Calculated properties

4H-SiC (P63mc), Cl on C's site next to Sc on Si's site, 4H polytype, charge -1, spin 1/2, on the hexagonal site of C and the quasi-cubic site of Si, about C1 symmetry, nucleus: Sc with 3 C at 2.06 to 2.14 Å and 1 Cl at 2.33 Å, part of the defect, 3.7 Å from the atom with the most spin | r2SCAN on HSE06 geometries (remark: transition-metal guests' couplings missed their lab check) | isotropic ⁴⁵Sc hyperfine coupling a 0.17 MHz | axial ⁴⁵Sc hyperfine coupling b (A∥ = a + 2b) 0.66 MHz